Calculated properties

[PBEsol at r²SCAN's lattice] HfO2 in Pca21, C on O's site next to Ta on Hf's site, charge +3, at a 3-fold site of O, C1 symmetry: mean distance from C to 2 O neighbours (for the defect's C) = 1.490 Å
[RPBE at r²SCAN's lattice] α-Al2O3, C–La defect pair (C_Al–La_Al), q = -2, point group C1: mean distance from C to 2 O neighbours (for the defect's C) = 1.431 Å